Simulation summary

DFT (r2SCAN) predicts that a (121)-oriented brookite TiO2 surface in Pbca has a surface energy of 0.98 J/m². In the lab, TiO2 (brookite, Pbca) shows a mean surface energy of 1 J/m² (calorimetry).
DFT (r2SCAN) gives MgMn22B6 in Fm-3m a volume of 11.1 Å³ per atom.